Simulation summary

Sr5Si4, (010)-oriented slab, ca. 7 Å thick, outermost strontium exchanged for calcium
functional: DFT-r2SCAN
vacuum work function: 3.35 eV

Mg3Sc3Rh2 (P-62m), lutetium on the scandium site, 1 out of 9
functional: DFT-PBEsol
average DOS within approximately ±0.4 eV of the Fermi level: 0.737 states/eV per atom

Ba3HfFe2O9 (P-3m1), neutral vacancy on the iron sublattice, 30 atoms per supercell
functional: DFT-PBEsol
total spin magnetic moment of the cell: 9.998 μ_B
maximum local spin moment: 2.284 μ_B

NiSi2 (Fm-3m), V substituting for Si, 2.5% V
functional: DFT (LDA)
average DOS within approximately ±0.4 eV of the Fermi level: 0.332 states/eV per atom
spin polarization near the Fermi level: 4.84 %
total spin magnetic moment of the cell: 1.075 μ_B
maximum local spin moment: 0.798 μ_B

InGa5Te3Se3 (Cm)
functional: rVV10
conduction-band effective mass: 0.11 m_e

WSSe (P-6m2), niobium on the tungsten site (next to 6 S), 1 out of 8
functional: r2SCAN+D3(BJ)
a: 3.259 Å
cell length c: 12.57 Å
average bond length at the dopant site (6 nearest neighbors): 2.454 Å
atomic volume change ΔΩ/Ω0: 0.350 %

Cr3Co (Immm)
functional: DFT-r2SCAN
calculated Eg: 0.00 eV

Sr5Ge2Sb (Fmmm), neutral vacancy on the strontium sublattice (14-fold site), 32 atoms per supercell
functional: DFT-PBEsol
average DOS within approximately ±0.4 eV of the Fermi level: 0.459 states/eV per atom